DFT results

At the HISS level, a nearest-neighbor V_O–Ca_Ga pair in monoclinic Ga2O3 (with the Ga site 6-coordinated by O (⟨d⟩ = 2.00 Å) and the O site 3-coordinated by Ga (⟨d⟩ = 1.87 Å), net spin moment 1 μ_B at q = 0, 0 μ_B at q = -1, q = 0 metastable) (remark: one charge is never the lowest (negative U); the host also self-traps holes; such values missed their lab check) shows a vertical emission energy for radiative capture of a hole by the defect in charge state -1 of 1.42 eV and a vertical absorption energy for exciting a valence band electron to the defect at charge 0 of 4.57 eV.
At the HSE06 level, a Tc_Si center in Si (net magnetization 1 μB (q = 0), 0 μB (q = -1)) (remark: such energies were too low in their lab check) shows a vertical emission energy for recombination of a conduction band electron with the defect in charge state 0 of 0.60 eV, a vertical defect-to-conduction-band transition energy, initial charge -1 of 0.73 eV, a vertical emission energy for radiative capture of a hole by the defect in charge state -1 of 0.41 eV and a vertical absorption energy for exciting a valence band electron to the defect at charge 0 of 0.54 eV.
At the DD-r2SCAN level, a nearest-neighbor V_C–P_C pair in 4H-SiC (P63mc) (hk configuration on C sites, total magnetic moment 0 μ_B for q = +1 and 1 μ_B for q = 0) (remark: one charge is never the lowest (negative U); such values missed their lab check) shows a vertical emission energy for recombination of a conduction band electron with the defect in charge state +1 of 0.58 eV, a vertical defect-to-conduction-band transition energy, initial charge 0 of 1.84 eV, a vertical emission energy for radiative capture of a hole by the defect in charge state 0 of 1.66 eV and a vertical absorption energy for exciting a valence band electron to the defect at charge +1 of 2.92 eV.
At the HSE06 level, a Bi_La center in A-type La2O3 (net magnetization 1 μB (q = -1), 0 μB (q = -2)) (remark: one charge is never the lowest (negative U); the same atoms are lower as another defect; the host also self-traps holes; such energies were too low in their lab check) shows a vertical emission energy for radiative capture of a hole by the defect in charge state -2 of 2.56 eV and a vertical absorption energy for exciting a valence band electron to the defect at charge -1 of 4.89 eV.